Within r²SCAN+rVV10, N-covered Mo(100) at a coverage of 2.5 N atoms/nm², starting from the clean surface (in-plane supercell area: 0.79 nm2) (remark: from a provisional projection; r2SCAN+rVV10's magnetism here may be an artefact) is found to have an initial mean ICOHP of intact Mo–Mo backbonds, surface Mo later bonded to 1 added N of -2.15 eV and a mean ICOHP of remaining molybdenum–molybdenum back bonds after the modification at surface Mo attached to 1 added N of -1.84 eV.